DFT results

| Formula | Symmetry | System | Method | IP [eV] |
|---|---|---|---|---|
| S4VZr | Pc, monoclinic | (010) facet, slab thickness = 6.0 Å | HSE03 | 6.85 |
| Br2Cl4Rb2Zr | I4/m, tetragonal | (101) facet, slab thickness = 11.9 Å | r2SCAN | 6.95 |